compound; case; functional; remark; substitution energy relative to bulk Na and bulk Zr [eV]
Na substituting for Zr in amorphous Ni50Zr50; mean of the per-site values; PBEsol on r2SCAN geometries; "not checked against measurements; a learned potential made the glass; only 2 sites gave a value"; 2.04